{"formula": "Co15 Fe2 Sc2", "sg": "R-3m", "xc": "r2SCAN meta-GGA", "average Sc Bader charge [e]": 1.63, "average Fe Bader charge [e]": 0.28, "average Co Bader charge [e]": -0.25}
{"formula": "Cu1 Mn1 S2", "sg": "P-4m2", "xc": "r2SCAN meta-GGA", "average Cu Bader charge [e]": 0.63, "average Mn Bader charge [e]": 1.25, "average S Bader charge [e]": -0.94}
{"formula": "Cu1 La2 Si2 Zn1", "sg": "P-6m2", "xc": "r2SCAN meta-GGA", "average La Bader charge [e]": 1.52, "average Cu Bader charge [e]": -0.57, "average Zn Bader charge [e]": -0.37, "average Si Bader charge [e]": -1.05}
{"formula": "GeSi7O16", "sg": "P3121", "xc": "r2SCAN meta-GGA", "average Ge Bader charge [e]": 2.61, "average Si Bader charge [e]": 3.36, "average O Bader charge [e]": -1.63}
{"formula": "Ga1 Mn8 Ta3", "sg": "P3m1", "xc": "r2SCAN meta-GGA", "average Ta Bader charge [e]": 0.73, "average Mn Bader charge [e]": -0.26, "average Ga Bader charge [e]": -0.13}
{"formula": "NiPdIn2", "sg": "Fm-3m", "xc": "r2SCAN meta-GGA", "average Ni Bader charge [e]": -0.30, "average Pd Bader charge [e]": -0.69, "average In Bader charge [e]": 0.49}
{"formula": "Np1 O8 P2 Sr1", "sg": "Cmce", "xc": "r2SCAN+U", "average Sr Bader charge [e]": 1.70, "average Np Bader charge [e]": 2.76, "average P Bader charge [e]": 3.88, "average O Bader charge [e]": -1.53}
{"formula": "Ag1 Ca2 N1 Ni1", "sg": "P4/mmm", "xc": "r2SCAN meta-GGA", "average Ca Bader charge [e]": 1.37, "average Ni Bader charge [e]": -0.03, "average Ag Bader charge [e]": -1.15, "average N Bader charge [e]": -1.56}
{"formula": "La4 O1 Pt2", "sg": "I4/mmm", "xc": "r2SCAN meta-GGA", "average La Bader charge [e]": 1.44, "average Pt Bader charge [e]": -2.16, "average O Bader charge [e]": -1.43}
{"formula": "ordered InTe0.5Se0.5", "sg": "I41/amd", "xc": "r2SCAN+rVV10", "average In Bader charge [e]": 0.77, "average Te Bader charge [e]": -0.62, "average Se Bader charge [e]": -0.91}
{"formula": "ZnCoTe3O8", "sg": "C2", "xc": "r2SCAN+U", "average Zn Bader charge [e]": 1.41, "average Co Bader charge [e]": 1.45, "average Te Bader charge [e]": 2.37, "average O Bader charge [e]": -1.24}
{"formula": "Ga1 Ge2 Ta5", "sg": "I4/mcm", "xc": "r2SCAN meta-GGA", "average Ta Bader charge [e]": 0.69, "average Ga Bader charge [e]": -1.02, "average Ge Bader charge [e]": -1.22}